Calculations on intermetallic Pd₃Sn (Pmmn) (in the unit cell of Cu₃Sn) with r2SCAN+SOC yield an electronic density of states near the Fermi level (within about 0.2 eV) of 0.309 states/eV per atom.